First-principles data

r²SCAN+rVV10 run on InCl (Pnma) finished: signed distance to the hull of all other phases (positive above) = 16 meV/atom
r²SCAN+rVV10 run on tetragonal NbZnAgSe4 (P-42m, No. 111) finished: total magnetic moment per atom = 0.00 μ_B/atom